formula, symmetry, system, functional, remark, result
activated complex in the gas-phase reaction between MoOCl4 and Si(CH3)(OSiH3)3 yielding MoO(CH3)Cl3 and SiCl(OSiH3)3, -, singlet path; second reactant: a molecular model of a methyl; surface modeled: a low-k organosilicate, ωB97X-D3(BJ), -, bond-breaking Mo···Cl distance 2.64 Å; Mayer bond order of the scissile molybdenum–chlorine bond 0.53; bond-breaking Si···C distance 2.22 Å; Mayer bond order of the scissile silicon–carbon bond 0.43; length of the developing molybdenum–carbon bond 2.22 Å; Mayer bond index for the forming Mo-C bond 0.81
the second transition state in the aqueous cleavage of the Ga-Sb bond of GaCl2(H2O)-SbH2 (a cluster model of GaSb) by HBr, -, "3 further explicit waters, etchant at 1 mol/L, its parts already together, a path on which the metal first binds the new group; at this point: H transfer", B3LYP-D4/C-PCM, -, Ga–Sb distance to the leaving group 2.631 Å; modulus of the imaginary frequency ω_i 498 1/cm
amorphous In-Ga-Zn oxide (In:Ga:Zn = 2:1:1), -, "In atom (bonded to 6 O at 2.07 to 2.31 Å), defect-free, quenched sample 3", r²SCAN, "such values missed their lab check, which had only other elements; a learned potential made the glass", C_Q(¹¹⁵In) -218 MHz; quadrupolar asymmetry 0.57
polar o-phase (Pca21) ZrO2 (001) film with 2 layers of metal ions and vacuum on both sides, -, "polar axis along c, 2 × (O → 2 F) per face per 27 Å² cell, face polarity as cut", HSE06 on r2SCAN+rVV10 geometries, "not checked against measurements; the film left that phase as it relaxed, and what it became depends on the search; rough, as the bare film leaves this phase", "substitution energy per O replaced with 2 F, relative to the clean slab, with HF as reactant and H2O as by-product (negative if exothermic) -2.187 eV"
Sn-doped polar orthorhombic (Pca2_1) HfO2 with Sn on 6.25% of the cation sites and uncompensated vacancies on 3.12% of the O sites, -, "cell and ions relaxed to zero stress, single Hf30Sn2O62 SQS cell, single-domain state, 1 along the long axis, 3 along P measured from the fluorite phase", LDA, not checked against measurements, elastic tensor component C44 87 GPa; elastic tensor component C55 93 GPa; elastic tensor component C66 118 GPa
formation of acac* and Si(CH3)3* from Si(CH3)3(OC(CH3)(CHC(CH3)(O)))* on the (111) surface of iridium, -, acac: acetylacetonate, r2SCAN+rVV10//rev-vdW-DF2, the same calculation in rev-vdW-DF2 missed its lab check, activation barrier relative to the adsorbed reactant 1.39 eV; energy of the activated complex relative to the reactant in the gas phase -1.39 eV
HfZrO4, Pc, "vacancy of O, on the O site with 2 Hf + 2 Zr neighbours at a mean 2.19 Å, net spin 1 μB at charge +1 and 0 μB at charge 0, in a metastable form at charge +1", HSE06 + one-dimensional multiphonon theory, "other routes probably dominate; such values missed their lab check badly, and real capture can be far faster", "electron capture cross section by direct multiphonon emission at 300 K for the defect in charge state +1 2.9e-16 cm²; electron capture cross section by direct multiphonon emission at 150 K for the defect in charge state +1 2e-16 cm²; electron capture cross section by direct multiphonon emission at 450 K for the defect in charge state +1 5.1e-16 cm²; electron capture coefficient C_n at 300 K by direct multiphonon capture, initial charge state +1 2.5e-09 cm³/s; apparent activation energy for thermally activated electron capture, from σ_n(T) near 300 K, capture at charge +1 0.03 eV"
BO adsorbed on the Rh(211) surface, -, -, rev-vdW-DF2, this method missed its lab check, "formation energy (gas-phase references: BH3, H2O, H2) -2.91 eV"
amorphous organosilicate dielectric (SiCOH) with a CH2 bridge fraction of 0.25 (model composition Si32C16O48H32), -, "reaction Si-O + HCl → Si-Cl + H-O of one molecule with one Si-O bond, at one 1.63 Å bond selected for a low product energy, attacked Si coordinated by 3 O and 1 C, leaving O by 2 Si, Si–O–Si angle 148°", r2SCAN on r2SCAN+rVV10 geometries, the same calculation in r2SCAN+rVV10 missed its lab check on reaction energies; the glass is a bond-switching model, "Δ_rE relative to the infinitely separated molecule and glass, negative if exoergic 0.27 eV"
[Zn(C4H4NO2)(H2O)5]⁺(aq), -, "octahedral, singlet, ligand bound by 1 amide N; ligand, in any protonation state: succinimidate", B3LYP-D4/C-PCM with no outer waters, -, bond length from Zn to the ligand's amide N 2.094 Å; shortest Zn–O(water) distance 2.130 Å; length of the longest zinc–water bond 2.185 Å
AuLi3, Fm-3m, after r2SCAN structural relaxation, PBEsol + Boltzmann transport with a constant mean free path, the same calculation in r2SCAN missed its lab check; the lattice has imaginary phonons at 295 K in one or more functionals; the mean Hall coefficient's sign depends on the scattering that is assumed, "ordinary R_H (295 K, B → 0) -0.276 ×10⁻¹⁰ m³/C"
the reaction CH3NCH2* + O* → CH3NCH* + OH* on Mo(321), -, -, rev-vdW-DF2, -, "C–H distance in the transition state, breaking bond 1.39 Å; H-O bond length in the transition state (forming bond) 1.26 Å; TS imaginary mode frequency with a frozen slab (absolute value) 1435 1/cm; Bader charge on the adsorbate in the transition state (net) -1.81 e; zero-point energy correction to the forward activation energy -0.13 eV"
Ge_Ga-H complex near the a-HfO2/a-InGa3Zn2O8 interface, -, "depth in a-InGa3Zn2O8 = 3.3 Å, relative to interface 1", HISS, one site in one model; shallow levels aren't counted; includes a wider rearrangement of the stack, Fermi-level-independent charge state in the band gap of amorphous InGa3Zn2O8 2 e
P21/c-HfO2, -, "pinned to the (101) surface mesh of the polar phase at -3% biaxial strain, own lowest-energy film orientation", r2SCAN+rVV10, the monoclinic phase is strongly distorted, crystallographic density 10.204 g/cm3; effective frequency of the polar lattice vibrations 286 1/cm
wurtzite AlN, -, "(Y_Al + V_Al) complex, total magnetic moment 2 μB for q = -1 and 1 μB for q = -2, metastable configuration at q = -1", HSE, -, (1-/2-) defect level above the top of the valence band 2.17 eV; (1-/2-) defect level below the bottom of the conduction band 3.42 eV
"threefold-coordinated Ge with two Si and one Ge neighbours and an unpaired dangling bond, near SiO2 on relaxed Si0.75Ge0.25(001)", -, "1.4 Å into the Si0.75Ge0.25 from interface 1, Fermi level at the VBM of Si0.75Ge0.25, against H2 molecules", HSE, one site in one model; not checked against measurements, formation energy of the defect in charge state +1 relative to the same site passivated by hydrogen 0.60 eV; formation energy of the defect in charge state 0 relative to the same site passivated by hydrogen 0.77 eV; formation energy of the defect in charge state -1 relative to the same site passivated by hydrogen 1.56 eV